{"formula": "triclinic SbAsP₂", "sg": "P1, no. 1", "xc": "PBE+D3(BJ)", "average volume per atom [A^3/atom]": 21}